Computed values

## OH-terminated amorphous SiO2 (4.1 OH nm⁻²), reaction O-H* + Cu(dmap)2 → O-Cu(dmap)* + Hdmap (Cu(dmap)2 = bis(1-dimethylamino-2-propoxo)copper) at a full inhibitor layer of (dimethylamino)trimethylsilane (bound by SiMe3(NMe2) + H* → SiC3H9* + C2H7N; 2.8 per nm²), less one molecule per cell,, cell footprint 1.45 nm², gas pressure set to 10 Pa
transition-state theory on HSE06-D3(BJ)//r2SCAN+rVV10 results
remark: not checked against measurements; an unconfirmed saddle; one patch of a glass that a learned potential made; the slab has a lower form; with estimated vibrations
Arrhenius activation energy of the reaction from the adsorbed state (250 °C): 0.92 eV
log10 of the rate constant of the reaction from the adsorbed state in s⁻¹ (250 °C): 3.0
log10 of the reaction probability per collision (250 °C): -6.3

## β-phase Si3N4 (0001) facet with areal densities [Cl] = 6.0 nm⁻² and [NH] = 6.0 nm⁻², reaction Cl* + RuO4 → RuO4Cl* (bound by one of its O in the place of that Cl), cell footprint 1.50 nm², gas pressure set to 10 Pa
transition-state theory on HSE06-D3(BJ)//r2SCAN+rVV10 results
remark: r2SCAN+rVV10 missed its lab check on sticking probabilities; a lower path may exist
Arrhenius activation energy of the reaction from the adsorbed state (250 °C): 1.96 eV
log10 of the rate constant of the reaction from the adsorbed state in s⁻¹ (250 °C): -7.4
log10 of the forward rate per site in s⁻¹, ignoring the reverse reaction (250 °C): -16.0

## bare tungsten(110), reaction Mo(NMe2)4 → C8H23MoN4* + H* (by C-H scission; Mo(NMe2)4 = tetrakis(dimethylamido)molybdenum) at a full inhibitor layer of aniline (bound by aniline → C6H6N* + ½ H2; 2.7 per nm²), cell footprint 1.48 nm², gas pressure set to 10 Pa
transition-state theory on rev-vdW-DF2//r2SCAN+rVV10 results
remark: not checked against measurements; the inhibitors move aside, over an unknown barrier; with estimated vibrations
Arrhenius activation energy of the reaction from the adsorbed state (250 °C): 0.95 eV
log10 of the rate constant of the reaction from the adsorbed state in s⁻¹ (250 °C): -0.5
log10 of the reverse rate constant in s⁻¹ (250 °C): 7.0
log10 of the reaction probability per collision (250 °C): -13.4

## bare copper(111), reaction HfCl4 → HfCl4* (between the inhibitors) at a full inhibitor layer of p-toluidine (bound by toluidine → C7H8N* + ½ H2; 4.0 per nm²), less one molecule per cell,, cell footprint 1.48 nm², gas pressure set to 10 Pa
transition-state theory on r2SCAN+rVV10 results
remark: not checked against measurements; from a constrained structure, not a true saddle; the inhibitors move aside, over an unknown barrier; the top may be a constrained point on the way into the layer; with estimated vibrations
Arrhenius activation energy of the reaction from the adsorbed state (250 °C): 0.46 eV
log10 of the prefactor of the reaction from the adsorbed state in s⁻¹ (250 °C): 13.1
log10 of the rate constant of the reaction from the adsorbed state in s⁻¹ (250 °C): 8.7
log10 of the reverse rate constant in s⁻¹ (250 °C): -3.8
log10 of the reaction probability per collision (250 °C): -3.6